First-principles data

| Formula | System | Functional | Remark | min. d(Sn–Cu), adsorbate Sn to surface Cu [Å] |
|---|---|---|---|---|
| Sn(tBu)(NMe2)3 adsorbed on bare Cu(111) | adsorbed without dissociation, 0.67/nm² | rev-vdW-DF2 | partly dissociated, with a bond stretched by over 18%; at best metastable, as a reacted form is lower in r2SCAN+rVV10 | 2.60 |